First-principles data

GGA-PBE predicts that KB2H7 (No. 82) has a cell volume per atom of 11.3 Å³/atom.